DFT results

Q: What does r2SCAN+rVV10 with HSE06 band edges give for CaGa₄O₇(100) on a palladium diselenide (001) substrate?
A: The VBO (CaGa₄O₇ − PdSe₂) is -1.93 eV.

Task: estimate the r2SCAN with HSE06 band edges result for ytterbium on InGaP₂(001) (remark: this method failed a lab check: a barrier's change between two contacts on one III–V crystal; this method failed a lab check: a barrier's change between two nitrides or other such compounds on Si or Ge).
Answer: Schottky barrier to the conduction band 0.291 eV and Schottky barrier to the valence band 1.44 eV

Task: estimate the r2SCAN+rVV10 with HSE06 band edges result for copper(001) on top of anatase-type titanium dioxide (001).
Answer: Schottky barrier to the conduction band 0.169 eV

Task: estimate the r2SCAN+rVV10 result for a zinc telluride (110)/SrBi₂O₄(100) junction.
Answer: work of separation 0.306 J/m^2, d_min (film–substrate) 2.05 Å and interface dipole potential step ΔV 2.06 eV

Task: estimate the r²SCAN result for RbInO2 in R-3m.
Answer: shear modulus G 51 GPa and Young's modulus of elasticity 131 GPa

Q: What does r²SCAN give for NiGa on InGaP₂(001)?
A: The interfacial energy σ is 0.434 J/m^2.

Q: What does r2SCAN+rVV10 give for a magnesium metavanadate (001)/aluminum arsenide (110) junction?
A: The work of separation is 0.789 J/m^2, the d_min (film–substrate) is 1.77 Å and the interface dipole potential step ΔV is -0.638 eV.

Task: estimate the r2SCAN with HSE06 band edges result for Mn₅Si₃ on germanium(110).
Answer: Schottky barrier to the conduction band 0.478 eV and Schottky barrier to the valence band 0.175 eV

Task: estimate the r2SCAN+rVV10 result for a titanium(0001)/indium arsenide (111)A junction.
Answer: d_min (film–substrate) 2.48 Å and interface dipole potential step ΔV 0.556 eV

Task: estimate the r2SCAN+rVV10 result for P-31m Ta2N(10-10) on P21 HfZrO4(001) [ferroelectric hafnia (100)] (remark: this method failed a lab check: work of separation).
Answer: work of separation 3.30 J/m^2

Q: What does r2SCAN+rVV10 with HSE06 band edges give for Cmcm ZrSi2(021) on I4/mcm TlInTe2(100) (remark: this method failed a lab check: a barrier's change between two metals on one substrate)?
A: The Schottky barrier to the conduction band is 0.0873 eV and the Schottky barrier to the valence band is 0.825 eV.

Q: What does r²SCAN give for Cu₃Ga in P6₃/mmc?
A: The shear modulus G is 51 GPa and the Young's modulus of elasticity is 137 GPa.

Task: estimate the r2SCAN+rVV10 result for Fm-3m Pt(111) on I-42d AgInSe2(101) (remark: this method failed a lab check: work of separation).
Answer: work of separation 1.88 J/m^2

Q: What does r2SCAN+rVV10 with HSE06 band edges give for C2/m CuNbO3(110) on P42/mnm SnO2(110)?
A: The VBO (CuNbO₃ − SnO₂) is 2.44 eV and the CBO (CuNbO₃ − SnO₂) is 1.83 eV.

Q: What does r2SCAN+rVV10 give for a lithium phosphide (0001)/indium phosphide (111)A junction, fit 2?
A: The work of separation is 1.33 J/m^2, the d_min (film–substrate) is 2.49 Å and the interface dipole potential step ΔV is -1.33 eV.

Task: estimate the r2SCAN+rVV10 result for a zinc telluride (111)B/bismuth selenide (0001) junction.
Answer: work of separation 0.228 J/m^2, d_min (film–substrate) 3.77 Å and interface dipole potential step ΔV -0.144 eV